gas-phase dissociative ionization e⁻ + SiPh(OMe)3 → Si(OMe)3⁺ + Ph + 2 e⁻
functional: B2GP-PLYP-D3(BJ)//ωB97X-D3(BJ)
remark: not checked against measurements
reaction threshold energy from thermochemistry at 0 K: 10.59 eV

α-quartz O₂Si, Cr substituting for Si, charge -1, spin 3/2, about C2 symmetry, nucleus: O with 2 Si at 1.61 to 1.63 Å, 4.4 Å from the atom with the most spin, mean of 2 alike
functional: PBEsol on HSE06 geometries
isotropic hyperfine parameter a for ¹⁷O: -0.93 MHz
¹⁷O axial hyperfine parameter b with A∥ = a + 2b: -0.23 MHz
oxygen-17 quadrupole coupling constant (QCC): -4.73 MHz
net unpaired spin inside the atomic Voronoi polyhedron: 0.003 electrons

amorphous 2:2:1 indium-gallium-zinc oxide, O atom (bonded to 1 In, 1 Ga and 1 Zn at 1.86 to 2.12 Å), melt-quench model no. 7, without defects
functional: LAK on r2SCAN geometries
remark: such values missed their lab check; a learned potential made the glass
C_Q(¹⁷O): 3.75 MHz

P in place of one Si atom 1.9 Å below the Si-terminated PtSi(011) surface, axes b < a < c
functional: BEEF-vdW on rescaled rev-vdW-DF2 geometries
remark: the same calculation in rev-vdW-DF2 missed its lab check on pure metals
ΔE_sub (P from PH₃(g) − 3/2 H₂(g), Si to Si(s)): 0.59 eV
impurity segregation energy, E(this site) − E(same site type 5.1 Å deep): -0.17 eV

amorphous InGaZnO4 of low density (4.75 g/cm³), O atom (bonded to 1 Ga and 2 Zn; 3.65 Å from the defect) at interstitial H (charge -1; as a hydroxyl; nearest metals Ga at 2.6 Å, In at 2.9 Å, In at 3.0 Å, Ga at 3.8 Å and Zn at 3.8 Å)
functional: r2SCAN meta-GGA
remark: such values missed their lab check; a learned potential made the glass; metals trap two of the electrons, and in HSE06 such forms are almost never as stable as charge +1
C_Q(¹⁷O): 4.69 MHz
EFG asymmetry parameter η: 0.55

Rh_6 on NH-terminated TiN(111), NH filling every site of the next N layer, most stable cluster geometry obtained, surface reaction not included
functional: GGA-PBEsol
remark: the same calculation in r2SCAN+rVV10 missed its lab check; rests on an intact structure that is metastable against reacting with the surface; the program warned about an electronic state; an idealized termination
E_(N−1) + E1 − EN (adsorbed clusters and isolated adatom): 1.32 eV

bixbyite In2O3 (Ia-3), B on In's site, on the 24d site with 6 O neighbours at a mean 2.19 Å
functional: HSE06 hybrid DFT
remark: a further charge may be stable
lowest stable defect charge state: 0.00 e

fluorinated wz-ZnO(10-10) (11.9 F/nm²) with adsorbed RuO₄, associative (non-dissociative) adsorption at 0.75 nm⁻²
functional: r2SCAN+rVV10
remark: the surface is metastable, as it has a lower form
minimum O-Zn distance between adsorbate O and surface Zn: 2.13 angstrom
largest change in ruthenium-oxygen bond length on adsorption: 0.033 angstrom

W (Im-3m), substitutional Li
functional: RPBE + defect scattering theory
remark: spin-orbit coupling would change it
residual resistivity per atomic percent in the dilute limit: 7.21 μΩ cm per at.%

a 4-layer stack of InSe in AbbA BccB CaaC AccA stacking, sites lettered from the bottom, anions in capitals
functional: r2SCAN+rVV10
interlayer spacing between layers 1 and 2 from the bottom (nearest atomic planes): 3.120 angstrom
interlayer spacing between layers 2 and 3 from the bottom (nearest atomic planes): 3.114 angstrom
interlayer spacing between layers 3 and 4 from the bottom (nearest atomic planes): 3.166 angstrom

Al₂O₃ on (001)-oriented Ge, Ge atom (bonded to 2 O at 1.85 to 1.96 Å and 3 Ge at 2.49 to 2.66 Å; 0.3 Å into the Ge from the interface) in a stack
functional: HSE06 ΔSCF
remark: atoms' shifts narrowly missed their lab check; one small model of the interface
ΔEB(Ge 2p) referenced to the average line position inside the germanium: 0.61 eV

gas-phase dissociation IrCp(CNMe) → Ir(CNMe) + Cp, CNMe: methyl isocyanide
functional: r2SCAN-D4//ωB97X-D3(BJ)
remark: not checked against measurements; a ground state's spin is unsure
bond cleavage energy at 0 K: 3.17 eV

corundum (Al₂O₃), P substituting for Al
functional: HSE06 hybrid DFT
remark: the host's gap may be too narrow
(2+/0) CTL above the VBM: 4.73 eV
(2+/0) CTL below the CBM: 3.38 eV
(2-/4-) CTL above the VBM: 7.17 eV
(2-/4-) CTL below the CBM: 0.94 eV

C3≡Si• dangling bond near the Al₂O₃/4H-SiC(0001) interface, 0.9 Å into the 4H-SiC from interface 1, the Si face, (0001), of 4H-SiC against Al2O3, total charge +1, reaction: Si-H + H on an anion → bare Si + H2
functional: r2SCAN meta-GGA
remark: one path at one site in one model; the H2 is bound to the site; a doubtful saddle; no saddle lies above both ends; the same calculation in HSE06 missed its lab check
activation energy of the forward reaction: 1.18 eV

Si(100)-(2×1):H, one H per surface dimer atom, reaction Si-H* + ZrCp(NMe2)3 → Si-Zr(C5H5)(NMe2)2* + HNMe2 (ligand exchange on a hydrogen-ended surface), surface supercell of 1.18 nm²
functional: RPBE//r2SCAN+rVV10
remark: not checked against measurements; a lower path may exist
barrier height referenced to the adsorbed state: 0.73 eV
ETS relative to separated reactants: 1.24 eV
ΔE‡_rev (adsorbed products): -0.10 eV
ΔE‡_overall, largest rise from any state to a subsequent one, desorption step included: 1.34 eV

Σ = 29 [001] (730) symmetrical tilt boundary of f.c.c. aluminum
functional: RPBE
remark: the same calculation in r2SCAN missed its lab check
GB energy: 0.537 J/m^2

(CH₃)₃CN/TaSi₂(10-12) (Si-terminated)
functional: rev-vdW-DF2
nearest surface Si distance from adsorbate N: 1.76 angstrom
nearest surface Ta distance from adsorbate N: 2.23 angstrom
longest intra-adsorbate C-C bond length: 1.53 angstrom
d(C–N) in the adsorbate: 1.53 angstrom

amorphous HfO₂ film surface with an areal OH density of 6.7/nm², full inhibitor layer of benzenethiol (bound by PhSH + OH* → C6H5S* + H2O), 1.19 nm² slab cell, inhibitor loading 4.2 molecules/nm²
functional: r2SCAN+rVV10
remark: this method missed its lab check on layers' densities and losses; one patch of a glass that a learned potential made; the full layer is unfavourable at 200 °C and 100 Pa
mean ΔE_rxn per molecule: 0.01 eV
ΔEr of re-attaching the weakest-held molecule: 0.39 eV

NH₂/NH-bearing a-Si₃N₄ + 5.2 HCl(ads)/nm² in a rearranged geometry, cell area 1.16 nm²
functional: RPBE//r2SCAN+rVV10
remark: a rebuilt layer, which a real surface needn't reach; one patch of a glass that a learned potential made
surface-modification-induced change in vacuum level relative to the electrostatic potential at the slab center: 0.69 eV

amorphous indium-gallium oxide (3:1 In:Ga), In atom (bonded to 6 O at 2.13 to 2.34 Å), melt-quench model no. 3, without defects
functional: r2SCAN meta-GGA
remark: such values missed their lab check, which had only other elements; a learned potential made the glass
¹¹⁵In NMR quadrupolar coupling parameter C_Q: 220 MHz
EFG asymmetry parameter η: 0.05

fourth intermediate in the aqueous cleavage of the Si-N bond of Si(NH2)3-NHSi(NH2)3 (a cluster model of silicon nitride) by HF with H3O⁺, 3 further explicit waters, etchant at 1 mol/L, its parts already together, associative path; at this point: adduct
functional: ωB97M-V/SMD//B3LYP-D4
Wiberg bond index of the Si–N bond to the leaving group: 0.61
net atomic charge of the silicon centre from intrinsic atomic orbitals: 1.76 e
partial charge on the leaving nitrogen from intrinsic atomic orbital analysis: -1.19 e

stack of Si3N4 on GaN(1-100), interface number 2
functional: HISS
remark: one small model of the interface; the same calculation in HSE06 missed its lab check
VBO (VBM of GaN minus VBM of amorphous Si₃N₄): -0.96 eV
ΔEC = EC(a-Si₃N₄) − EC(GaN): 2.18 eV

AlN (wurtzite), B content 4.17% of cation sites, (0001) layer under equibiaxial strain of -3%, one Al₄₆B₂N₄₈ special quasi-random cell, domain-wall-free polarity inversion through the h-BN-like layered structure
functional: GGA-PBEsol
remark: not checked against measurements
switching barrier Eb: 624.4 meV per formula unit
energy of the switched state relative to the initial state, with the dopant sites unchanged: 0.0 meV per formula unit

originally bare (010) face of alpha-MoO₃ after uptake of 1.5 HF molecules per square nanometer, reaction HF(g) → HF(surface, split or whole), cell area 1.29 nm²
functional: RPBE//r2SCAN+rVV10
remark: not checked against measurements; the slab may be too thin
mean reaction energy between zero coverage and this coverage: -0.01 eV
coverage-averaged reaction energy, 0.8 nm⁻² → this coverage: -0.15 eV